First-principles data

Crystal; Space group; System; Method; Result
AlNbO4; P21/c; at 9 GPa; DFT-PBEsol; "distance from O to its farthest first-shell neighbor 2.012 Å; volume change -3.287 %"
kyanite (Al2SiO5); -; +3% axial strain in the [001] direction; DFT-PBE; "distance from O to its farthest first-shell neighbor 2.020 Å; average strain perpendicular to the loading direction -0.691 %"
Zr3HfO8; Amm2; -; DFT-PBE; distance from O to its farthest first-shell neighbor 2.082 Å
Ag7InO4; C2/m; biaxially strained by +0.75% in the (001) plane; DFT-PBEsol; "distance from O to its farthest first-shell neighbor 2.284 Å; strain perpendicular to the (001) plane -1.344 %"
θ-alumina; -; +1% axial strain in the [001] direction; DFT-PBEsol; "distance from O to its farthest first-shell neighbor 2.003 Å; average strain perpendicular to the loading direction -0.332 %"
MnCdGeO4; Imma; -; DFT-PBEsol; distance from O to its farthest first-shell neighbor 2.292 Å
NbTaO5; Pmn21; -; DFT-r2SCAN; distance from O to its farthest first-shell neighbor 2.230 Å
NbTaO4; P21/c; +3% axial strain in the [100] direction; DFT-r2SCAN; "distance from O to its farthest first-shell neighbor 2.112 Å; average strain perpendicular to the loading direction -1.172 %"
orthorhombic perovskite barium titanate; -; biaxially strained by +1.2% in the (001) plane; DFT-PBEsol; "distance from O to its farthest first-shell neighbor 2.011 Å; strain perpendicular to the (001) plane -0.564 %"
PtHgO2; P21/c; +2% uniaxial strain along [010]; DFT-PBEsol; "distance from O to its farthest first-shell neighbor 2.149 Å; average strain perpendicular to the loading direction -0.798 %"
BiBaO2Cl; Cmcm; biaxially strained by +1% in the (001) plane; DFT (LDA); "distance from O to its farthest first-shell neighbor 2.177 Å; strain perpendicular to the (001) plane -0.428 %"
GeSiO4; Pc; +1.5% uniaxial strain along [010]; DFT-PBEsol; "distance from O to its farthest first-shell neighbor 1.756 Å; average strain perpendicular to the loading direction -0.134 %"
Li2HfO3 (lithium hafnate); C2/m; biaxially strained by +2% in the (001) plane; DFT (LDA); "distance from O to its farthest first-shell neighbor 2.160 Å; strain perpendicular to the (001) plane -0.675 %"
TiWO4; Cmmm; biaxially strained by -1.5% in the (100) plane; DFT-PBE; "distance from O to its farthest first-shell neighbor 2.016 Å; strain perpendicular to the (100) plane 0.562 %"
ZnCd2MgO4; Amm2; biaxially strained by -1.2% in the (001) plane; DFT-PBEsol; "distance from O to its farthest first-shell neighbor 2.192 Å; strain perpendicular to the (001) plane 1.815 %"
Nb4LiNa3O12; C2; biaxially strained by +0.75% in the (001) plane; DFT-r2SCAN; "distance from O to its farthest first-shell neighbor 2.286 Å; strain perpendicular to the (001) plane -0.220 %"
Nb3TaO8; Cmmm; biaxially strained by +1% in the (001) plane; DFT-PBEsol; "distance from O to its farthest first-shell neighbor 2.087 Å; strain perpendicular to the (001) plane -0.991 %"
monoclinic lithium metaborate; -; -2.25% axial strain in the [001] direction; DFT-PBEsol; "distance from O to its farthest first-shell neighbor 1.413 Å; average strain perpendicular to the loading direction 0.069 %"
SiO2 (silica); P212121; biaxially strained by -1.5% in the (100) plane; DFT-PBE; "distance from O to its farthest first-shell neighbor 1.626 Å; strain perpendicular to the (100) plane -0.378 %"
Pb2SbVO6; Amm2; -1% uniaxial strain along [010]; DFT-PBEsol; "distance from O to its farthest first-shell neighbor 2.067 Å; average strain perpendicular to the loading direction 0.268 %"
VOF (vanadium(III) oxyfluoride); P21/c; -0.5% axial strain in the [001] direction; DFT-PBEsol; "distance from O to its farthest first-shell neighbor 2.033 Å; average strain perpendicular to the loading direction 0.172 %"
Hf2ScKO6; Amm2; 15 GPa; DFT-r2SCAN; "distance from O to its farthest first-shell neighbor 2.196 Å; volume change -7.969 %"
orthorhombic PVO4; Cmcm; -; DFT-r2SCAN; distance from O to its farthest first-shell neighbor 1.560 Å
VTi3O6; Pm; +2% axial strain in the [010] direction; DFT-PBEsol; "distance from O to its farthest first-shell neighbor 2.144 Å; average strain perpendicular to the loading direction -0.495 %"